Simulation summary

MoRu3 (space group P63/mmc), (0001) surface, 8.6 Å film | PBE | density of states within about 0.2 eV of the Fermi level 1.027 states/eV per atom
TaP4 (space group C2/c) | PBE | density of states within about 0.2 eV of the Fermi level 0.376 states/eV per atom
AlCu(11-20) slab (space group R-3m, No. 166), 5.5 Å film | LDA (remark: doubtful) | density of states within about 0.2 eV of the Fermi level 0.415 states/eV per atom
CoNiSi4(1 0 0) slab (space group Pmmn, No. 59), 7.5 Å film | PBEsol | density of states within about 0.2 eV of the Fermi level 0.408 states/eV per atom
Zr3Si2, (100) film, about 11 Å thick, with As for the outermost Si | r²SCAN | density of states within about 0.2 eV of the Fermi level 0.865 states/eV per atom
ordered Sn0.5Ge0.5Se2 (space group P2/m, No. 10) | LDA (remark: doubtful) | density of states within about 0.2 eV of the Fermi level 0.170 states/eV per atom
PdNiGeSi(0 0 1) slab (space group P2_1/m, No. 11), 18.0 Å film | r2SCAN+rVV10 | density of states within about 0.2 eV of the Fermi level 0.343 states/eV per atom
L10 NiFe(1 0 1) slab (space group P4/mmm, No. 123), 10.3 Å film | LDA | density of states within about 0.2 eV of the Fermi level 0.921 states/eV per atom | spin polarisation near the Fermi level -60.54 % | largest spin moment on one atom 2.759 μB
W2MoSi6(1 0 0) slab (space group C2/m, No. 12), 3.9 Å film | PBEsol | density of states within about 0.2 eV of the Fermi level 0.854 states/eV per atom
AgAl3(0 0 1) slab (space group C2/m, No. 12), 5.0 Å film | vdW-DF-cx (remark: doubtful) | density of states within about 0.2 eV of the Fermi level 0.364 states/eV per atom
SrZn2Ag (space group P4/mmm), (110) surface, 12.1 Å film | PBE | density of states within about 0.2 eV of the Fermi level 0.496 states/eV per atom
ordered Mo0.5W0.5Si2(1 0 0) slab (space group P4/nmm, No. 129), 4.8 Å film | PBE | density of states within about 0.2 eV of the Fermi level 0.871 states/eV per atom
MnFePdNi (space group Pmm2) | LDA | density of states within about 0.2 eV of the Fermi level 0.978 states/eV per atom | mean Fermi velocity 2.819 10⁵ m/s | spin polarisation near the Fermi level -36.56 % | largest spin moment on one atom 3.171 μB
TaRe (space group Cmmm), (100) surface, 6.3 Å film | PBE | density of states within about 0.2 eV of the Fermi level 0.819 states/eV per atom
C49 TiSi2 (space group Cmcm), (100) surface, 7.0 Å film | PBE | density of states within about 0.2 eV of the Fermi level 0.594 states/eV per atom
GeSiCSn(11-20) slab (space group P3m1, No. 156), 5.6 Å film | PBEsol | density of states within about 0.2 eV of the Fermi level 0.323 states/eV per atom